First-principles data

compound; symmetry; system; theory; remark; result
IrGe4; P3_121; (10-11) surface, 4 Ge termination above Ge; r²SCAN; -; E_vac − EF 4.75 eV
stibnite Sb2S3; Pnma; Sb vacancy, site 4c at 0.03 0.25 0.17; r2SCAN+rVV10 with HSE06 band edges; further charges may be stable; "trap level Et − Ev (+/3+) 0.15 eV; trap depth Ec − Et (+/3+) 1.67 eV; trap level Et − Ev (3−/+) 0.74 eV; trap depth Ec − Et (3−/+) 1.09 eV"
Co2Ni; Cmcm; (110) surface, ending in CoNi over 2 Co; r²SCAN; -; "shift of the outer Co atoms toward the vacuum, relative to the slab midplane -0.05 Å; shift of the outer Ni atoms toward the vacuum, relative to the slab midplane -0.09 Å"
La2MgGeO6; R-3; Ge vacancy; r2SCAN with HSE06 band edges; further charges may be stable; unpaired electron number in the q = -4 state 0.00
ZrMo2O8; C2/m; molybdenum self-interstitial; r2SCAN+rVV10 with HSE06 band edges; further charges may be stable; full width at half maximum of the emission band at 300 K for electron capture at charge +5 0.69 eV
Sr2DyNbO6; P2_1/c; dysprosium-on-strontium antisite; r2SCAN with HSE06 band edges; further charges may be stable; "zero-phonon transition energy for hole capture by the q = 0 defect 4.25 eV; E_rel (h⁺ capture at q = 0) 0.93 eV; mean energy of the phonons coupled to hole capture by a centre of charge 0 77 meV; lower-bound estimate of the Huang–Rhys parameter S for hole trapping in charge state 0 12.2; classical barrier height Eb for nonradiative h⁺ capture at q = 0 2.96 eV; emission maximum assuming radiative hole capture by a center of charge 0 3.32 eV"
B11 TiAg; -; (101) surface, Ag termination above Ti; r²SCAN; -; average surface stress (fxx + fyy)/2 (positive in tension) 1.5 N/m
BaTe2; I4/mcm; As on Te's site; r2SCAN+rVV10 with HSE06 band edges; -; "E_ZPL (electron capture, initial charge 0) 0.81 eV; lattice relaxation energy for electron capture by the 0 charge state 0.23 eV; mean energy of the phonons coupled to electron capture by a center of charge 0 13 meV; classical NMP barrier (e⁻ capture, initial charge state 0) 0.36 eV; luminescence band maximum for radiative capture of an electron by the defect with charge 0 0.58 eV; full width at half maximum of the emission band at 300 K for electron capture at charge 0 0.26 eV"
Ag2AlF6; P2_1/c; (001) surface, Ag termination above F; r²SCAN; -; E_vac − EF 6.60 eV
CaInIrO6; P-31c; neutral vacancy on the calcium sublattice, Ca-rich growth conditions; r²SCAN; -; "formation energy before geometry optimization 10.54 eV; change in total magnetic moment -2 Bohr magnetons"
Sc2TeSe2; Immm; selenium-on-tellurium antisite, optimal growth conditions for forming the defect; r2SCAN+rVV10 with HSE06 band edges; -; ΔEf(q = 0) with the Fermi energy at the VBM 0.17 eV
Ba(OH)I; Pnma; (101) surface, ending in I over H, from the bulk band edges; HSE06; -; ionization potential 6.57 eV
TiFeRhGa; F-43m; (110) surface, TiFeRhGa termination above TiFeRhGa; r²SCAN; -; local moment on the iron atoms nearest the surface 2.67 Bohr magnetons
matlockite-type SrClF; -; fluorine-on-chlorine antisite; r2SCAN with HSE06 band edges; -; "trap level Et − Ev (−/0) 7.22 eV; trap depth Ec − Et (−/0) 0.15 eV"
BaSi2O2N2; Pbcn; vacancy on the nitrogen sublattice; DD-RSH-CAM; -; "trap level Et − Ev (−/0) 4.91 eV; trap depth Ec − Et (−/0) 0.88 eV"
wolframite-type ScTaO4; P2/c; Mg on Sc's site; DD-RSH-CAM; -; "E_ZPL (electron capture, initial charge 0) 5.24 eV; lattice relaxation energy for electron capture by the 0 charge state 1.72 eV; mean energy of the phonons coupled to electron capture by a center of charge 0 54 meV; Huang–Rhys factor S (lower bound, electron capture, q = 0) 31.8; classical NMP barrier (e⁻ capture, initial charge state 0) 1.79 eV; luminescence band maximum for radiative capture of an electron by the defect with charge 0 3.51 eV"
PX-phase PbTiO3; -; lead self-interstitial; r2SCAN with HSE06 band edges; further charges may be stable; "trap level Et − Ev (+/2+) 2.22 eV; trap depth Ec − Et (+/2+) 1.29 eV; trap level Et − Ev (0/+) 2.71 eV; trap depth Ec − Et (0/+) 0.81 eV"
Mg3Pt; P6_3/mmc; (0001) surface, Mg termination above MgPt; r²SCAN; -; average surface stress (fxx + fyy)/2 (positive in tension) 1.8 N/m
C13H10CdFNO5; P-1; (011) surface, ending in O over 2 H, from the bulk band edges; r2SCAN+rVV10; -; ionization potential 6.87 eV
NdZnAsO; P4/nmm; (100) surface, ending in NdZnAsO over NdZnAsO; r²SCAN; -; surface energy σ 1.01 J/m²
HfO2; Pca2_1; arsenic substitutional on oxygen, lattice site 4a (0.13 0.43 0.36), growth environment most favourable for its incorporation; r2SCAN with HSE06 band edges; further charges may be stable; E_form (EF at midgap) 4.90 eV
Mn2CoSn3; Cmmm; (010) surface, a half-occupied layer of CoSn termination above Sn; r²SCAN; -; "shift of the outer Sn atoms toward the vacuum, relative to the slab midplane 0.09 Å; shift of the outer Co atoms toward the vacuum, relative to the slab midplane -0.25 Å"
C10H18Cu2N4O10; P-1; (010) surface, a half-occupied layer of H termination above O, 2 H, a half-occupied layer of H and NO, from the bulk band edges; r2SCAN+rVV10; -; ionization potential 4.87 eV
Y3MnGaS7; P6_3; (11-20) surface, Y termination above YS2, from the bulk band edges; HSE06; -; ionization potential 4.73 eV
ZrSiO4; I41/amd; (100) surface, ending in O over ZrSiO2; r²SCAN; -; surface energy σ 1.08 J/m²
Co3Ga2Al; P4/mmm; (100) surface, ending in half a plane of Ga2Al over 3 Co; r²SCAN; -; average surface stress (fxx + fyy)/2 (positive in tension) 2.4 N/m
Zn3(AsO4)2; P21/c; (010) surface, ending in half a plane of Zn over O, from the bulk band edges; HSE06; -; CBM depth below vacuum 3.93 eV
CsCoCl3·2H2O; Pcca; (100) surface, ending in half a plane of CsCl over H; r2SCAN+U; -; local moment on the cobalt atoms nearest the surface 2.60 Bohr magnetons
Ta6MoPt; I4/mmm; (101) surface, ending in Ta over Ta, Ta and Mo; r²SCAN; -; E_vac − EF 4.00 eV
ScTiSbO6; P-31c; vacancy on the oxygen sublattice, optimal growth conditions for forming the defect; r2SCAN with HSE06 band edges; further charges may be stable; "ΔEf(q = +2) with the Fermi energy at the VBM -3.20 eV; ΔEf(q = +1) with the Fermi energy at the VBM -0.61 eV; ΔEf(q = 0) with the Fermi energy at the VBM 1.61 eV"
KLiSnTe2; C2/m; -; r2SCAN+rVV10; -; "nearest-neighbour Li–Te distance 2.74 Å; nearest-neighbour Sn–Te distance 2.93 Å; nearest-neighbour K–Te distance 3.64 Å"
Hf9Mo4Si; P63/mmc; (10-10) surface, ending in 2 Hf over Si; r²SCAN; -; E_vac − EF 3.62 eV